## Heusler ZrNi2Ga (110), film thickness 4.3 Å
HSE results
remark: doubtful: it includes the strain energy of another functional's geometry
γ_surf: 1.68 J m⁻²

## LaAu2ZnGa2 (11-20) in P-3m1, film thickness 8.8 Å
r²SCAN results
γ_surf: 1.01 J m⁻²